Formula & Symmetry & Case & Method & Specific surface energy [J/m^2] \\
\hline
W$_{9}$Nb(10$\bar{2}$) surface & P2/m & - & r2SCAN & 3.65 \\
NbZr$_{3}$N(100) surface & Pm$\bar{3}$m & - & r2SCAN & 1.78 \\
Ti$_{3}$P(001) surface & Cmcm & - & PBEsol & 2.35 \\
Zr3P & Pnma & (122) surface & r2SCAN & 1.84 \\
Be$_{4}$RhNi$_{4}$Si(210) surface & P4/m & spin polarization neglected & r2SCAN & 2.42 \\
ZnHg$_{2}$MgS$_{4}$(120) surface & Pmn2$_{1}$ & - & r2SCAN & 0.30 \\
GaNiHf$_{6}$Sb(21$\bar{3}$0) surface & P$\bar{6}$ & spin polarization neglected & r2SCAN & 1.95 \\
Pd3P & Pnma & (110) surface & r2SCAN & 1.27 \\